Calculations on Cl4CsGa (Pnma, No. 62) with HSE06 yield a computed electronic band gap of 6.2 eV.
Calculations on LaRhPd (Imma) with r²SCAN yield an elastic constant C11 of 170 GPa, an elastic constant C12 of 94.1 GPa, an elastic constant C13 of 124 GPa, an elastic constant C22 of 196 GPa, an elastic constant C23 of 107 GPa and an elastic constant C33 of 159 GPa.
With r²SCAN, we obtain for Nd6O12Tc (R-3, No. 148) a μ_Tc (excl. 4f moments) of 0.57 μ_B.
With r²SCAN, we obtain for AlB4Hf (P6/mmm, No. 191) a nearest-neighbour B–B distance of 1.76 Å, a NN Al–B separation of 2.39 Å and a NN Hf–B separation of 2.54 Å.
Calculations on C18H12ClN2O2Rh (P-1, No. 2) with r2SCAN+rVV10 yield an occupation n_2p per C atom of 2.7, an occupied C 2p band centre relative to the VBM of -5.51 eV, an occupation n_2p per O atom of 4.4, an occupied O 2p band centre relative to the VBM of -7.27 eV, an occupation n_3p per Cl atom of 5.6 and an occupied Cl 3p band centre relative to the VBM of -2.51 eV.
Calculations on MgMn5Se6 (C2/m) with r²SCAN yield a net magnetization of 0.0 Bohr magnetons per atom.
Calculations on BiCa5Pt2 (I4/mcm, No. 140) with r²SCAN yield an unscreened plasma energy of the conduction electrons of 2.20 eV, a minimum principal-axis bare plasma energy ħω_p,min of 1.77 eV, a lowest volume plasmon energy Ep of 10.85 eV, an opaque-surface solar absorptance α_sol of 55 %, a VLT (10 nm film) of 43 % and a width of the energy range where the principal components of Re ε differ in sign of 0.00 eV.
Calculations on C10H22Cl2CuN2O8S2 (P-1, No. 2) with r2SCAN+rVV10 yield a conduction-band effective mass of 17.00 m₀.
With r2SCAN+rVV10, we obtain for La2AtBr5 (Pm) a principal EFG component Vzz at the At site of 18.7 ×10²¹ V/m² and a η of the EFG at At of 0.64.
Calculations on GaIn2Sr8 (C2/m, No. 12) with r²SCAN yield a net magnetization of 0.1 Bohr magnetons per atom.
Calculations on O6RuSr2Ta (C2/m, No. 12) with r²SCAN yield a net magnetization of 0.1 Bohr magnetons per atom.
Calculations on CrRb2Se6U2 (C2/m, No. 12) with r2SCAN+rVV10 yield a mean Rb Bader volume of 29.2 Å3, a mean Cr Bader volume of 11.7 Å3, a mean U Bader volume of 21.5 Å3 and a mean Se Bader volume of 36.2 Å3.